Simulation summary

Q: What does DD-RSH-CAM give for Pb on Al's site in Al7BN8 (Cm) (an ordered alloy, on the 4b site with 4 N neighbours at a mean 1.90 Å)?
A: The minimum Pb–N interatomic distance in charge state +1 is 2.07 Å, the lead displacement from the lattice site in the +1 charge state is 0.04 Å, the minimum Pb–N interatomic distance in charge state 0 is 2.13 Å, the lead displacement from the lattice site in the 0 charge state is 0.16 Å, the minimum Pb–N interatomic distance in charge state -1 is 2.18 Å and the lead displacement from the lattice site in the -1 charge state is 0.15 Å.